{"compound": "Mg3Cd2HgS6", "space_group": "P3m1, no. 156", "method": "r2SCAN+rVV10", "electron band mass [m0]": 0.22}
{"compound": "Al3NPAs", "space_group": "P3m1, no. 156", "method": "DFT-PBEsol", "remark": "without LO-TO splitting", "highest optical phonon frequency at Γ [1/cm]": 679}
{"compound": "Co3Ag2Cu3", "space_group": "P3m1", "method": "EAM (force field)", "lowest optical-branch frequency at the BZ center (negative for an imaginary mode) [1/cm]": 31.90}
{"compound": "VPd2Ag", "space_group": "P4/mmm, no. 123", "method": "DFT-r2SCAN", "V/N [A^3/atom]": 15.0}